Task: estimate the r2SCAN ΔSCF on r2SCAN+rVV10 geometries result for a C atom (in a molecule with no bond to the surface; bonded to N and 3 C; one of 2 alike) of intact adsorbed SiH2(NHtBu)2 on amorphous SiO2 with 4.1 OH groups/nm² (surface coverage 0.69 nm⁻²) (remark: its lab check passed, but had no case like this; one small patch, and a learned potential made the glass; the surface is metastable, as it has a lower form).
Answer: BE(C 1s) relative to E_vac of the surface prior to adsorption (single-line experimental calibration) 291.05 eV